| crystal | case | functional | remark | ΔE_B(Zn 2p) with respect to the pristine-film Zn average [eV] |
|---|---|---|---|---|
| amorphous In-Zn-O with In:Zn = 1:3 | Zn atom (neighbours O at 1.88, 1.93 and 1.94 Å; nearest metal Zn at 3.01 Å; 2.13 Å from the defect) at an O vacancy (charge +2; the missing O was bonded to 4 Zn; nearest metals Zn at 1.8 Å, Zn at 1.9 Å, Zn at 2.0 Å, Zn at 2.1 Å and Zn at 3.0 Å) | r²SCAN ΔSCF | not checked against measurements; a learned potential made the glass; without the cell's charged background, about 0.2 eV higher per unit of positive charge | 0.86 |